{"compound": "SrCa2F6", "space_group": "P-31m", "method": "DFT-r2SCAN", "remark": "doubtful", "harmonic average of the effective mass of holes over crystal directions [mₑ]": 3.898}
{"compound": "CsRb2CeCl6", "space_group": "R3", "method": "DFT-r2SCAN", "enthalpy of formation [eV per atom]": -2.44}
{"compound": "MgCd3SSe3", "space_group": "R3m", "method": "DFT-HSE06", "calculated Eg [eV]": 1.84}
{"compound": "Sr2SeS2", "space_group": "C2/m", "method": "DFT-PBEsol", "remark": "doubtful", "⟨ε∞⟩": 6.501, "isotropically averaged refractive index n(λ → ∞)": 2.550}
{"compound": "TaNi2In", "space_group": "Fm-3m", "method": "DFT (LDA)", "DOS within ~0.2 eV of EF [states/eV per atom]": 0.544, "average electron speed at the Fermi level [10⁵ m/s]": 3.731, "Hill shear modulus [GPa]": 62.94, "E_VRH [GPa]": 171.9, "elastic stiffness constant C11 [GPa]": 253.3, "elastic stiffness constant C12 [GPa]": 193.4}
{"compound": "InGa3AlN5", "space_group": "R3m", "system": "(0001) plane strained biaxially by -1.6%", "method": "HISS", "calculated Eg [eV]": 2.82}
{"compound": "KYLuF7", "space_group": "Amm2", "method": "HSE06+BSE", "remark": "doubtful", "binding energy E_bind of the lowest momentum-direct exciton [eV]": 3.843, "lowest dipole-allowed exciton energy [eV]": 5.341, "index of refraction at 589 nm (excitons included)": 1.530}
{"compound": "InGa4P4Sb", "space_group": "R3m", "method": "DFT-r2SCAN", "lattice parameter a [angstrom]": 4.013, "lattice constant c [angstrom]": 49.33, "density ρ [g/cc]": 4.628, "average nearest-neighbour interatomic distance [angstrom]": 2.392, "shortest Ga nearest-neighbour distance [angstrom]": 2.347, "distance from gallium to the furthest atom in its first coordination sphere [angstrom]": 2.545}
{"compound": "Ba2Ca3Bi2O2", "space_group": "P-4m2", "method": "DFT-PBEsol", "volume [Å³ per atom]": 27.8}
{"compound": "ZnGeO3", "space_group": "Amm2", "method": "r²SCANh", "calculated lowest direct bandgap [eV]": 2.993}
{"compound": "MgGaAlSeSTe2", "space_group": "P1", "system": "(010) plane strained biaxially by +1%", "method": "DFT-PBEsol", "E_strained − E_unstrained [meV/atom]": 1.057, "mean biaxial stress (tension positive) [GPa]": 0.610}
{"compound": "K2TeBr4I2", "space_group": "I4/m", "method": "mTASK", "calculated Eg [eV]": 2.56}